Simulation summary

crystal & space group & system & theory & mean nearest-neighbour (NN) spacing [Å] & thickness between the outermost atoms [Å] & mean interlayer d-spacing [Å] \\
\hline
monoclinic Zr3S4Se2 & C2/m, no. 12 & 2D sheet, number of layers: 2 & PBE+D3(BJ) & 2.578 & 9.180 & 5.884 \\